Calculated properties

Mn2RuRh (space group P4/mmm, No. 123) was studied in r2SCAN meta-GGA, where its absorption of a small sphere in water (400 to 700 nm) equals 13 μm²/μm³ and its absorption of a small sphere in water (700 to 1350 nm) equals 3.9 μm²/μm³.